Calculated properties

Si(110):H (1 H per top Si), etch step (*Si)(*SiH)2SiH + HF(g) + H2O(g) → (*SiH)2SiHF + *SiH + H2O(g) (HF breaking the Si-Si back bond, with H2O as the proton's relay), in-plane cell area of 1.25 nm²; r²SCAN+rVV10 (remark: the saddle covers only part of the step); Δμ_z per cell (TS − initial surface, z pointing out of the surface) 0.34 e Å; q_Hirshfeld(reacting F, TS) -0.14 e; q_Hirshfeld(reacting O, TS) -0.08 e